DFT results

According to r²SCAN-D4//ωB97X-D3(BJ), the dissociative attachment process e + SiOCl(OH) → O⁻ + SiCl(OH) in the gas phase (remark: not checked against measurements) has a 0 K thermochemical limit for the reaction of 4.21 eV.

According to PBE0-D3(BJ), the gas-phase reaction V(NEt2)4 + NH3 → V(NH2)(NEt2)3 + HNEt2 (remark: not checked against measurements; the barrier from the reactants' complex may be much higher) has a ΔH^‡ at 298 K for one step, referenced to isolated reactants of 72.9 kJ/mol and a ΔS‡ (298 K, 1 bar), one step, relative to separated reactants of -182 J/(mol K).